DFT results

Formula	Space group	Functional	Result
BaSr₃Cl₈	I4/mmm	r2SCAN with spin–orbit coupling	spin splitting of the valence band 0.00 meV; valence-band spin-splitting coefficient α 0.00 eV Å; conduction band spin-splitting energy 0.00 meV; linear spin-splitting coefficient of the conduction band 0.00 eV Å
Cs₂TiTeSe₂	Cmcm	r2SCAN+rVV10	effective hole mass along the crystallographic c axis 0.30 m₀; b-axis hole mass m_h,b 1.2 m₀; hole effective mass along a 13 m₀